At the MACE-MPA-0 (machine-learned potential) level, ZnHgSSe (R3m) shows a shear modulus (VRH average) of 19.18 GPa, a VRH Young's modulus of 51.30 GPa, a c11 of 80.94 GPa, a c12 of 37.29 GPa, a c13 of 33.39 GPa and a c33 of 104.4 GPa.
At the Stillinger-Weber (force field) level, Hg4SSe2Te (P3m1) shows a shear modulus (VRH average) of 17.23 GPa, a VRH Young's modulus of 46.45 GPa, a c11 of 72.55 GPa, a c12 of 39.95 GPa, a c13 of 37.72 GPa and a c33 of 82.24 GPa.
At the DFT-PBE level, Cs2S (Fm-3m) shows a shear modulus (VRH average) of 5.57 GPa, a VRH Young's modulus of 14.69 GPa, a c11 of 25.34 GPa, a c12 of 7.57 GPa and a c44 of 4.04 GPa.
At the DFT-PBE level, ZnSnTeSe (R3m) shows a shear modulus (VRH average) of 18.23 GPa, a VRH Young's modulus of 46.22 GPa, a ν_H of 0.268, a longitudinal wave velocity of the polycrystalline aggregate of 3.228 km s⁻¹ and a transverse acoustic velocity v_T in polycrystalline form of 1.817 km s⁻¹.
At the PET-OMat-S (machine-learned potential) level, Zn2CdNiO4 (Amm2) shows a shear modulus (VRH average) of 20.06 GPa, a VRH Young's modulus of 56.51 GPa, a ν_H of 0.409, a longitudinal wave velocity of the polycrystalline aggregate of 4.888 km s⁻¹, a transverse acoustic velocity v_T in polycrystalline form of 1.921 km s⁻¹ and an elastic Debye temperature θ_D of 269.1 K.
According to PET-OMat-S (machine-learned potential), Al12MoNbTi2 (P4/mmm) has a shear modulus (VRH average) of 82.90 GPa, a VRH Young's modulus of 200.1 GPa, a c11 of 187.7 GPa, a c12 of 94.04 GPa, a c13 of 57.10 GPa and a c33 of 231.8 GPa.
According to EAM (force field), Al3Cu3AgPt5 (P2/m) (remark: doubtful: it relaxed to a cell whose proportions differ from the given one's by over 8%) has a shear modulus (VRH average) of 59.03 GPa, a VRH Young's modulus of 160.0 GPa, a ν_H of 0.356, a longitudinal wave velocity of the polycrystalline aggregate of 4.462 km s⁻¹, a transverse acoustic velocity v_T in polycrystalline form of 2.112 km s⁻¹ and an elastic Debye temperature θ_D of 292.4 K.
At the SevenNet-l3i5 (machine-learned potential) level, CrMoW3N5 (P3m1) shows a shear modulus (VRH average) of 74.37 GPa, a VRH Young's modulus of 208.4 GPa, a c11 of 500.0 GPa, a c12 of 313.8 GPa, a c13 of 221.7 GPa and a c33 of 662.0 GPa.
At the SevenNet-0 (machine-learned potential) level, ThCo2H2 (P6/mmm) shows a shear modulus (VRH average) of 22.76 GPa, a VRH Young's modulus of 64.54 GPa, a c11 of 164.4 GPa, a c12 of 121.2 GPa, a c13 of 106.0 GPa and a c33 of 182.0 GPa.
At the PET-MAD-S 1.6 (machine-learned potential) level, CdSiSb2 (P3m1) shows a shear modulus (VRH average) of 14.14 GPa, a VRH Young's modulus of 38.33 GPa, a c11 of 61.89 GPa, a c12 of 42.71 GPa, a c13 of 26.18 GPa and a c33 of 83.56 GPa.
According to SevenNet-l3i5 (machine-learned potential), TiO2(B) has a shear modulus (VRH average) of 56.62 GPa and a VRH Young's modulus of 153.2 GPa. As measured, TiO2 (phase not stated) has a shear modulus of 112 GPa and a Young's modulus of 283 GPa (298 K, isotropic average from single-crystal elastic constants).
At the Stillinger-Weber (force field) level, ZnHgS2 (P3m1) shows a shear modulus (VRH average) of 28.10 GPa, a VRH Young's modulus of 76.09 GPa, a c11 of 130.3 GPa, a c12 of 67.37 GPa, a c13 of 63.93 GPa and a c33 of 130.1 GPa.